Simulation summary

SnZrSrBaO₆ [No. 47] by rVV10+U → atomic volume 14.6 Å³ per atom